Computed values

hydroxylated (-111) surface of monoclinic ZrO2, with 4.5 bridging OH groups per nm², reaction MoCl5 → MoCl4* + Cl* at a full inhibitor layer of aniline (bound by aniline + OH* → C6H6N* + H2O; 2.3 per nm²), 1.33 nm² periodic slab model
functional: r2SCAN+rVV10
remark: an unconfirmed saddle; other bonds change too
net Bader charge of the reacting Zr atom at the TS: 2.69 e
net Bader charge of the reacting O atom at the TS: -0.82 e
net Bader charge of the reacting Mo atom at the TS: 2.17 e
net Bader charge of the reacting Cl atom at the TS: -0.72 e